Compound; System; Functional; Remark; Largest deviation of α, β or γ from 90° [°]
perovskite CaTiO3 with 6 Sr for Ca and 6 Zr for Ti in 8 formula units; one quasi-random cell, stress-free, space group P1, pseudocubic axes a ≤ b ≤ c; PBEsol; "not checked against measurements; the perovskite cell's tilts and polarity may come from its cation order"; 0.2